Relaxed structures from a DFT study of Fe on La's site in La2O3 (P-3m1)

They can include metastable forms, forms that only their symmetry keeps from distorting, and reference structures, such as a clean host or a free molecule. Many lattices were held, and may come from another functional. Learned potentials proposed many of the starting structures, and made any amorphous part.

A supercell with the defect (1 Fe, 47 La and 72 O atoms, charge +3, net moment 4 μB), relaxed in HSE06:
120
Lattice="0 13.6321 0 11.8057 -6.816 0 0 -6.816 -12.254" pbc="T T T"
O 4.284 -6.955 -12.144
O 1.949 -3.249 -12.132
O 11.463 -0.129 -12.148
La 11.769 -11.461 -10.761
La 9.895 -7.963 -10.751
La 3.971 -4.642 -10.757
La 1.969 5.678 -10.782
La 5.937 -7.955 -10.709
La 7.87 -4.572 -10.715
La 11.768 -4.493 -10.744
La 1.973 -1.055 -10.716
La 5.851 -1.146 -10.747
La 9.804 -1.137 -10.713
La 7.872 2.249 -10.717
La 3.976 2.323 -10.742
O 1.969 1.194 -10.175
O 7.966 -9.126 -10.116
O 1.967 -5.705 -10.138
O 9.84 -5.688 -10.129
O 0.037 -2.327 -10.133
O 3.908 -2.326 -10.122
O 7.778 -2.314 -10.12
O 5.902 1.128 -10.127
O 0.002 4.545 -10.064
O 3.932 4.541 -10.062
O 5.943 -5.665 -10.006
O 9.796 1.15 -10.008
O 9.887 -7.952 -8.341
O 0.007 -4.595 -8.298
O 3.928 -4.597 -8.293
O 7.892 -4.536 -8.269
O 11.798 -4.535 -8.324
O 1.97 -1.102 -8.329
O 5.861 -1.136 -8.336
O 3.944 2.279 -8.319
O 7.851 2.284 -8.268
O 1.967 5.676 -8.319
O 5.957 -7.968 -8.222
O 9.782 -1.15 -8.223
La 9.842 -5.693 -7.67
La 0.01 -2.327 -7.708
La 3.93 -2.327 -7.704
La 11.796 -2.243 -7.677
La 5.903 1.124 -7.671
La 1.966 1.163 -7.703
La 7.947 4.546 -7.65
La 3.942 4.573 -7.677
La 1.965 7.908 -7.655
La 5.916 -5.675 -7.613
La 7.799 -2.275 -7.65
La 9.827 1.143 -7.614
O 9.909 3.46 -6.15
O 8.002 -6.791 -6.083
O 9.93 -3.492 -6.058
O 5.839 -3.362 -6.15
O 1.966 -3.309 -6.124
O 7.738 0.031 -6.073
O 0.062 0.065 -6.096
O 3.877 0.062 -6.092
O 1.967 3.341 -6.093
O 5.808 3.322 -6.051
O 3.908 6.747 -6.084
O 0.025 6.757 -6.092
La 11.745 -4.494 -4.781
La 1.97 -1.218 -4.792
La 3.993 2.318 -4.79
La 9.858 -7.941 -4.604
La 7.928 -4.571 -4.576
La 3.948 -4.525 -4.575
La 5.883 -1.124 -4.602
La 9.844 -1.135 -4.604
La 7.807 2.244 -4.57
La 11.793 2.296 -4.577
La 1.968 5.682 -4.589
La 5.892 5.674 -4.602
O 7.881 -2.287 -3.986
O 1.966 1.109 -3.969
O 9.826 1.144 -3.972
O 7.86 4.529 -3.984
O 1.967 7.973 -3.95
O 5.914 7.954 -3.973
O 11.785 -2.332 -3.886
O 3.854 -2.239 -3.891
O 3.952 4.472 -3.877
O 0.085 11.399 -3.888
O 9.954 -5.63 -3.846
O 5.777 1.189 -3.836
Fe 1.943 1.102 -2.258
O 7.882 -4.557 -2.164
O 5.937 -1.176 -2.225
O 9.833 -1.126 -2.173
O 7.856 2.26 -2.159
O 9.804 5.643 -2.225
O 1.966 5.704 -2.176
O 5.904 5.686 -2.171
O 1.978 -0.617 -2.068
O 11.794 2.293 -2.147
O 3.947 9.105 -2.145
O 0.585 2.103 -1.994
O 3.291 2.087 -1.942
La 7.872 -2.289 -1.548
La 3.985 -2.232 -1.469
La 11.784 -2.199 -1.504
La 9.822 1.153 -1.525
La 7.871 4.529 -1.548
La 3.954 4.618 -1.498
La 11.756 4.585 -1.468
La 1.965 7.979 -1.536
La 5.92 7.966 -1.525
La 9.833 -5.754 -1.443
La 5.908 1.056 -1.435
O 10.017 -3.52 -0.136
O 5.703 3.288 -0.141
O 1.967 10.439 -0.108
O 5.862 -3.381 -0.024
O 7.797 0.031 -0.047
O 9.882 3.439 -0.029
O 0.001 6.729 -0.044
O 3.933 6.718 -0.042
O 7.941 6.845 -0.049

A supercell with the defect (1 Fe, 47 La and 72 O atoms, charge +3, net moment 2 μB), relaxed in HSE06:
120
Lattice="0 13.6321 0 11.8057 -6.816 0 0 -6.816 -12.254" pbc="T T T"
O 4.308 -6.987 -12.19
O 1.967 -2.998 -12.22
O 11.433 -0.17 -12.19
La 11.802 -11.394 -10.791
La 3.939 -4.577 -10.79
La 1.966 5.684 -10.806
La 5.93 -7.947 -10.708
La 9.865 -7.943 -10.746
La 7.843 -4.561 -10.712
La 11.76 -4.514 -10.737
La 1.967 -1.147 -10.729
La 5.876 -1.127 -10.746
La 9.812 -1.13 -10.709
La 3.98 2.302 -10.737
La 7.899 2.255 -10.713
O 1.968 -5.69 -10.177
O 1.967 1.223 -10.188
O 7.949 -9.125 -10.119
O 11.769 -9.124 -10.082
O 9.816 -5.675 -10.124
O 3.972 -2.308 -10.082
O 7.792 -2.309 -10.119
O 5.925 1.141 -10.124
O 0.01 4.536 -10.078
O 3.925 4.536 -10.078
O 5.914 -5.651 -10.019
O 9.828 1.165 -10.019
O 9.846 -7.937 -8.33
O 0.023 -4.587 -8.295
O 3.912 -4.587 -8.295
O 7.863 -4.526 -8.264
O 11.784 -4.544 -8.322
O 1.968 -1.132 -8.267
O 5.895 -1.121 -8.33
O 3.957 2.272 -8.322
O 7.878 2.29 -8.264
O 1.968 5.686 -8.345
O 5.948 -7.959 -8.232
O 9.793 -1.143 -8.231
La 11.778 -9.134 -7.71
La 9.811 -5.689 -7.675
La 3.963 -2.318 -7.709
La 5.93 1.127 -7.675
La 1.968 1.162 -7.748
La 0.003 4.575 -7.695
La 3.932 4.575 -7.695
La 1.968 7.911 -7.667
La 5.891 -5.673 -7.621
La 7.816 -2.262 -7.638
La 9.85 1.143 -7.621
La 7.925 4.554 -7.638
O 8.005 -6.782 -6.082
O 9.936 -3.488 -6.073
O 1.968 -3.326 -6.092
O 5.816 -3.345 -6.132
O 7.736 0.034 -6.081
O 0.045 0.06 -6.094
O 3.889 0.06 -6.093
O 1.968 3.322 -6.132
O 5.804 3.328 -6.072
O 9.925 3.471 -6.132
O 0.038 6.723 -6.095
O 3.897 6.722 -6.095
La 1.968 -1.242 -4.912
La 11.723 -4.502 -4.85
La 4.017 2.314 -4.85
La 9.852 -7.94 -4.602
La 7.913 -4.587 -4.575
La 3.939 -4.501 -4.572
La 9.882 -1.158 -4.577
La 5.889 -1.124 -4.602
La 7.828 2.229 -4.575
La 11.802 2.315 -4.572
La 1.967 5.687 -4.597
La 5.859 5.658 -4.577
O 7.901 -2.299 -4
O 9.842 1.13 -3.983
O 7.84 4.518 -4.001
O 5.898 7.946 -3.983
O 1.968 7.997 -3.969
O 0.124 -2.194 -3.862
O 3.812 -2.194 -3.862
O 1.967 1.105 -3.948
O 0.014 4.419 -3.858
O 3.92 4.419 -3.858
O 9.959 -5.625 -3.846
O 5.782 1.191 -3.845
Fe 1.967 1.138 -2.271
O 7.867 -4.57 -2.172
O 5.977 -1.186 -2.243
O 9.852 -1.136 -2.17
O 7.874 2.246 -2.172
O 11.787 2.289 -2.158
O 9.764 5.631 -2.243
O 5.889 5.68 -2.169
O 1.967 5.777 -2.229
O 3.953 9.105 -2.158
O 1.967 -0.426 -1.853
O 0.595 1.937 -1.932
O 3.34 1.937 -1.932
La 7.906 -2.306 -1.562
La 7.835 4.51 -1.562
La 9.837 1.13 -1.528
La 5.904 7.946 -1.528
La 1.967 8.006 -1.543
La 9.793 -5.781 -1.435
La 4.043 -2.256 -1.442
La 5.949 1.036 -1.436
La 0.067 4.626 -1.44
La 3.868 4.626 -1.44
La 11.698 4.561 -1.441
O 1.967 10.5 -0.173
O 10.034 -3.549 -0.146
O 5.847 -3.371 -0.05
O 11.785 -0.079 -0.05
O 5.707 3.267 -0.146
O 9.894 3.445 -0.05
O 3.956 6.737 -0.051
O 7.805 0.03 -0.042
O 7.937 6.846 -0.041
